Calculated properties

the reaction Ru(acac)2(CO)2* → Ru(CH3C(O)CHC(CH2)O)(acac)(CO)2* + H* on Ru(10-15) precovered with 8.9 H per nm², 1.69 nm² cell, acac: acetylacetonate
functional: r²SCAN+rVV10//rev-vdW-DF2
remark: the same calculation in rev-vdW-DF2 missed its lab check on clean surfaces' barriers; any barrier to entering the layer is left out
transition-state energy relative to the gas-phase reactant: -2.71 eV

chd* → cyclo[CH2CHCHCHCHCH]* + H* on the (110) facet of Mo precovered with 3.6 PF3 per square nanometre, 1.12 nm² cell, chd: 1,3-cyclohexadiene
functional: rev-vdW-DF2
remark: this method missed its lab check on clean surfaces' barriers; any barrier to entering the layer is left out
transition-state energy relative to the gas-phase reactant: -2.49 eV

bond cleavage in (CH3)3CNH2* yielding CH3C(CH2)(CH3)NH2* and H* on the (111) facet of Ir after preadsorption of 1.9 C5H4Et per nm², periodic surface cell of 1.61 square nanometres
functional: RPBE//rev-vdW-DF2
remark: any barrier to entering the layer is left out
transition-state energy relative to the gas-phase reactant: 1.34 eV

the reaction HI* → H* + I* on Rh(111) precovered with 3.0 PF3 per nm², 1.01 nm² cell
functional: optB88-vdW//rev-vdW-DF2
remark: the same calculation in rev-vdW-DF2 missed its lab check on clean surfaces' barriers; any barrier to entering the layer is left out; the saddle is mainly another motion than the bond's breaking
transition-state energy relative to the gas-phase reactant: -0.87 eV

Cl loss from adsorbed SiH3Cl to give SiH3* and Cl* on the Ni/Si termination of NiSi(111) after preadsorption of 8.6 CO/nm², periodic surface cell of 1.16 square nanometres
functional: r²SCAN+rVV10//rev-vdW-DF2
remark: the same calculation in rev-vdW-DF2 missed its lab check on clean surfaces' barriers; the barrier may be too high, as the path starts above the reactants' lowest state; the surface itself rearranges; the layer rearranges into a higher form than its reference, and a lower one may exist
transition-state energy relative to the gas-phase reactant: 1.89 eV